Task: estimate the Hartree-Fock result for Ag2CdGeSeTe3 in Cm (uniaxial strain ε = +1% along [100]).
Answer: E_strained − E_unstrained 0.490 meV per atom and uniaxial normal stress (compression negative) 0.430 GPa

Q: What does DFT-PBEsol give for HfTiCu in P4/nmm?
A: The bulk modulus is 133 GPa.

Q: What does DFT-HSE06 give for cristobalite-type boron phosphate (at 8 GPa)?
A: The calculated energy gap is 9.93 eV.

Task: estimate the HSE06+D3(BJ) result for Pt3TeSe5 in R3.
Answer: N(E) within ~0.4 eV of E_F 0.205 states/eV per atom and ΔE_mix vs. P-3m1 PtSe2 and P-3m1 PtTe2 11.04 meV per atom

Q: What does PBEsol+D3(BJ) give for Au6ZnCu2 in P-1 (remark: doubtful: it includes the strain energy of another functional's geometry)?
A: The ΔE_mix vs. C2/m Au2Cu and C2/m Au2Zn is -6.474 meV per atom.

Q: What does DFT-r2SCAN give for SrNiRuGe2 in I-4m2 (-3% biaxial strain in the (001) plane)?
A: The volume is 18.3 Å3/atom.

Q: What does DFT-HSE06 give for YTlSnI6 in P312?
A: The lowest Γ-point phonon frequency excluding acoustic modes (imaginary reported as negative) is 13.92 cm⁻¹.

Q: What does DFT-PBEsol give for KTlS in P3m1?
A: The elastic stiffness coefficient c13 is 12.59 GPa, the elastic stiffness coefficient c33 is 27.84 GPa, the elastic stiffness coefficient c44 is 9.11 GPa, the Poisson's ratio ν_H in the Hill approximation is 0.294, the polycrystalline longitudinal elastic wave velocity v_l is 2.444 km/s and the polycrystalline shear wave velocity is 1.321 km/s.